DFT results

Crystal	Space group	Case	Method	Remark	Result	expt.
stannite HgCu2GeS4	-	point defect Na_Ge, 1 in every 4 substituted	HSE06	doubtful: the run may have ended in a false, metastable or unconverged electronic or spin state	theoretical largest Eg near the Fermi energy 0.855 eV; theoretical HOMO-LUMO gap 0.000 eV; net spin magnetisation per cell 1 Bohr magnetons; maximum spin magnetic moment on a single atom 0.098 Bohr magnetons	undoped HgCu2GeS4 (high-temperature orthorhombic, Pmn21): band gap 1.6 eV
M-TaYO4	-	point defect Au_Ta, 1 in every 4 substituted	HSE06	-	theoretical HOMO-LUMO gap 2.964 eV	-
AlWNb2C2	P6_3mc	neutral point defect Al_W, 48-atom cell, μi = μi(pure element)	HSE06	doubtful: it includes the strain energy of another functional's geometry	formation energy 0.5 eV	-
UCs2Br6(111)	Fm-3m	12.7 Å thick layer	PBEsol	doubtful	work function 3.9 eV	-
CsO(110)	Cmce	13.3 Å thick layer	HSE06	-	avg. NN distance rNN 2.164 Å; extent of the slab's atomic coordinates along the surface normal 11.97 Å; shortest interatomic contact 1.472 Å	-
Ga7AlAs2Sb6	Pm	neutral Sb vacancy (site 5 of 6), 32-atom cell	r2SCAN	-	mean outward displacement of first-shell atoms from the defect site -0.297 Å; largest host-atom relaxation distance 1.116 Å	-
Cd3Mg2S3Se2(11-20)	R3m	6.2 Å thick layer	PBEsol	-	EA 3.8 eV	-
AgPtRh	P4/nmm	-	PET-OMAD-S (machine-learned potential)	-	G_Hill 82.92 GPa; modulus of elasticity (Hill average) 218.5 GPa; C11 369.2 GPa; C12 106.0 GPa; C13 149.0 GPa; C33 261.5 GPa	-
Ni3CoSi4(110)	Pmc2_1	8.5 Å thick layer	BLYP	doubtful: it includes the strain energy of another functional's geometry	E_surf 1.5 J/m^2	-
K2H2FeOF5	C2/c	neutral point defect Va_F (site 3 of 3), supercell of 44 atoms	r2SCAN	-	mean outward displacement of first-shell atoms from the defect site 0.085 Å; largest host-atom relaxation distance 1.521 Å	-
HgCa	-	film, in (110) orientation,, ca. 10 Å thick, outermost mercury exchanged for cadmium	PBEsol	-	near-Fermi-level density of states (DOS, window half-width ≈ 0.2 eV) 0.767 states/eV per atom	-
AuMg7	Fm-3m	point defect Cd_Mg (next to 12 Mg), 1 in every 56 substituted	r2SCAN	-	ΔE_sub -0.6 eV	-